one-shot HSE06 on r²SCAN+rVV10 orbitals and geometries gives a freestanding Hf0.5Zr0.5O2 membrane with (101) faces and 6 cation layers, derived from the tetragonal P42/nmc polymorph (indexed on a 3.6 × 3.6 × 5.2 Å cell, Hf and Zr in alternate planes, bare, doped with 1 Y for Hf and 1 interstitial H per 45 Å² cell, dopants in the outermost cation layer) (remark: not checked against measurements) a solution energy (taking up bixbyite Y2O3 and H2O and giving off monoclinic HfO2) of -1.832 eV per Y.
r²SCAN on r²SCAN+rVV10 geometries gives a slab model of the monoclinic ZrO2 (-111) surface (P21/c, free-standing, 6 cation layers) (2×1 cell, bare, 2 Y on Zr sites and 1 O vacancy per 89 Å² cell, dopants in the outermost cation layer) (remark: not checked against measurements) a solution energy (taking up bixbyite Y2O3 and giving off monoclinic ZrO2) of -0.340 eV per Y and a change on doping in the vacuum-level step (face near the dopants minus far face) of -0.49 eV.
PBEsol on r²SCAN+rVV10 geometries gives a free-standing (-111) film of 6 cation layers cut from monoclinic (P21/c) HfO2 (2×1 cell, bare, doped with 2 Y for Hf and 1 O vacancy per 87 Å² cell, dopants in the middle layers) (remark: not checked against measurements) a solution energy (taking up bixbyite Y2O3 and giving off monoclinic HfO2) of 0.765 eV per Y and a magnitude of the change on doping in the vacuum-level step of 0.19 eV.